First-principles data

r²SCAN run on IrZr2Hf [I-42m, no. 121] finished: density of states at the Fermi level = 0.96 per eV per atom
r²SCAN run on Au3CuY2 [P4mm, no. 99] finished: density of states at the Fermi level = 0.36 per eV per atom
r²SCAN run on MoFe [R-3m] finished: density of states at the Fermi level = 0.93 per eV per atom
r²SCAN run on Pt2Cu3Au2 [C2/m] finished: density of states at the Fermi level = 0.36 per eV per atom
r²SCAN run on Al3Zn2La3 [Cmcm, no. 63] finished: density of states at the Fermi level = 0.35 per eV per atom
r²SCAN run on NiDy2As2 [P6_3/mmc, no. 194] finished: density of states at the Fermi level = 0.23 per eV per atom
r²SCAN run on Mo3SnN [Pm-3m] finished: density of states at the Fermi level = 0.53 per eV per atom
r²SCAN run on SnRhRuNb [I-4m2, no. 119] finished: density of states at the Fermi level = 0.36 per eV per atom
r²SCAN run on Ru2CoLa2 [Immm, no. 71] finished: density of states at the Fermi level = 0.75 per eV per atom
r²SCAN run on Cu4PaSi3 [P4/mmm, no. 123] finished: density of states at the Fermi level = 0.48 per eV per atom
r²SCAN run on In7PdBa2 [P-4m2, no. 115] finished: density of states at the Fermi level = 0.45 per eV per atom
r²SCAN run on SnPd7Ge2 [I4/mmm, no. 139] finished: density of states at the Fermi level = 0.30 per eV per atom
r²SCAN run on BaRhPdIn2 [P4/nmm] finished: density of states at the Fermi level = 0.57 per eV per atom
r²SCAN run on Al3CoSc8 [P6_3mc, no. 186] finished: density of states at the Fermi level = 0.21 per eV per atom
r²SCAN run on Heusler YAu2In [Fm-3m] finished: density of states at the Fermi level = 0.39 per eV per atom
r²SCAN run on RhPdMnO6 [P-31c, no. 163] finished: density of states at the Fermi level = 0.29 per eV per atom